DFT results

We ran MACE-MPA-0+D3(BJ) (machine-learned potential) on Hf4SiGe3O16 (P-43m) and found that its highest zone-centre vibration of the computed cell is 966.8 cm⁻¹ and its energy of mixing from HfSiO4 and HfGeO4 in the F-43m structure is 1.584 meV/atom.